DFT results

When the Mg<sub>2</sub>CuAs<sub>2</sub>O<sub>8</sub>(001) surface [P-1, #2] (18.6 Å film) is calculated with r2SCAN+D3(BJ)-ATM, the maximum atom-resolved spin moment is 0.700 μ_B.
We ran hybrid DFT (HSE06) on a neutral O self-interstitial in BaSc<sub>2</sub>Se<sub>4</sub>O<sub>12</sub> [P-1, #2] (38-atom cell, from the pure elements) and found that its formation enthalpy is 0.05 eV.
When Co<sub>6</sub>Ni<sub>3</sub>Cu [Amm2, #38] is calculated with EAM (force field) (remark: without LO-TO splitting), the highest optical phonon frequency at Γ is 313 cm-1.
We ran PBEsol+DMFT on ZnFePO<sub>5</sub> [P-1, #2] and found that its maximum long-time d-shell magnetic moment in the paramagnetic phase is 4.708 μ_B and its instantaneous d-shell moment (maximum over sites) is 4.735 μ_B.
When the SrIn<sub>2</sub>SnO<sub>6</sub>(11-20) surface [R-3, #148] (11.1 Å film) is calculated with r2SCAN+rVV10, the ionisation energy is 6.77 eV.
When Sn substituting for Zn (8-fold site) in BaMg6Zn4 [P-6m2] (1 in 12) is calculated with HISS, the density of electronic states g(E) within roughly 0.4 eV on either side of the Fermi level is 0.318 states/eV per atom.
We ran DFT (r2SCAN) on LaMoO<sub>4</sub> [I4<sub>1</sub>/amd, #141] and found that its calculated band gap E<sub>g</sub> is 0.00 eV.
We ran r2SCAN+D3(BJ) on ordered Hf<sub>0.5</sub>Zr<sub>0.5</sub>S<sub>1.75</sub>Te<sub>0.25</sub> [Pm, #6] and found that its density of electronic states g(E) within roughly 0.4 eV on either side of the Fermi level is 0.133 states/eV per atom.